compound; space group; system; theory; remark; result
MoS4W; No. 187; (0001)-plane biaxial strain: -1%; PBE+D3(BJ); -; "lowest optical phonon frequency at Γ (imaginary shown as negative) 34.57 cm^-1; orientationally averaged electronic relative permittivity εr,∞ 12.09"
PtS2; -; isolated sheet, in the PtSe2 lattice; PBEsol; -; lowest optical phonon frequency at Γ (imaginary shown as negative) 279.3 cm^-1
CuF4Ga; No. 166; -; SevenNet-l3i5 (machine-learned potential); -; lowest optical phonon frequency at Γ (imaginary shown as negative) -33.83 cm^-1
Mn3Pt2Re3; No. 38; -; PET-OMat-S (machine-learned potential); -; lowest optical phonon frequency at Γ (imaginary shown as negative) 99.16 cm^-1
CaZnO2; P-4m2; -0.75% biaxial strain in the (001) plane; rigid-ion Morse (force field); doubtful: it relaxed to a cell whose proportions differ from the given one's by over 8%; lowest optical phonon frequency at Γ (imaginary shown as negative) 171.5 cm^-1
AlAs3Ga2; No. 44; -; PBEsol; -; lowest optical phonon frequency at Γ (imaginary shown as negative) 74.01 cm^-1
GeSn; No. 186; -; GFN1-xTB (tight binding); -; lowest optical phonon frequency at Γ (imaginary shown as negative) 27.73 cm^-1
γ-HTi; No. 131; (001)-plane biaxial strain: +2.4%; MACE-MPA-0 (machine-learned potential); -; lowest optical phonon frequency at Γ (imaginary shown as negative) 158.5 cm^-1
Ge3Sn4Zr; No. 156; -; SevenNet-l3i5 (machine-learned potential); -; lowest optical phonon frequency at Γ (imaginary shown as negative) 19.66 cm^-1
HgMg3S3Se; P3m1; -; PET-OMat-S+D3(BJ) (machine-learned potential); -; lowest optical phonon frequency at Γ (imaginary shown as negative) 29.49 cm^-1
As2Ga3Sb; No. 44; -; MACE-MPA-0+D3(BJ) (machine-learned potential); -; lowest optical phonon frequency at Γ (imaginary shown as negative) 61.27 cm^-1
S6SeZn7; No. 44; -; LDA; -; lowest optical phonon frequency at Γ (imaginary shown as negative) 44.74 cm^-1
CdMgO4Zn2; No. 38; -; PBE; -; lowest optical phonon frequency at Γ (imaginary shown as negative) 54.58 cm^-1
Co2LiNaO4; No. 25; -; PBEsol; -; lowest optical phonon frequency at Γ (imaginary shown as negative) 83.36 cm^-1
1T-Se2Sn; No. 164; (0001)-plane biaxial strain: +2%; MACE-MPA-0+D3(BJ) (machine-learned potential); -; lowest optical phonon frequency at Γ (imaginary shown as negative) 115.7 cm^-1
AlS6Si2; No. 21; -; MACE-MPA-0 (machine-learned potential); doubtful: it relaxed to a cell whose proportions differ from the given one's by over 8%; lowest optical phonon frequency at Γ (imaginary shown as negative) -71.59 cm^-1
AgPtSn2; No. 164; -; PET-OMat-S (machine-learned potential); -; lowest optical phonon frequency at Γ (imaginary shown as negative) 60.66 cm^-1
Li3TaO4; Pmn21; -; PBEsol; -; "lowest optical phonon frequency at Γ (imaginary shown as negative) 86.78 cm^-1; orientationally averaged electronic relative permittivity εr,∞ 3.197; mean long-wavelength refractive index 1.788"
CrFe2Hf; No. 123; [001] axis strained by -3.6%, remaining dimensions unchanged; PBEsol; -; lowest optical phonon frequency at Γ (imaginary shown as negative) 114.6 cm^-1
AgTi2; No. 139; +3% uniaxial strain parallel to [110]; LDA; -; lowest optical phonon frequency at Γ (imaginary shown as negative) 130.8 cm^-1
nickeline (AsNi); No. 194; -; MACE-MPA-0 (machine-learned potential); -; lowest optical phonon frequency at Γ (imaginary shown as negative) 96.69 cm^-1
Cl2Hg; -; isolated sheet; PBE; -; lowest optical phonon frequency at Γ (imaginary shown as negative) 11.21 cm^-1
ClMg2P; No. 160; (0001)-plane biaxial strain: -1.2%; PBE; -; lowest optical phonon frequency at Γ (imaginary shown as negative) 64.94 cm^-1
CsPbBr2Cl; P4/mmm; -1% biaxial strain in the (110) plane; LDA; -; lowest optical phonon frequency at Γ (imaginary shown as negative) -54.60 cm^-1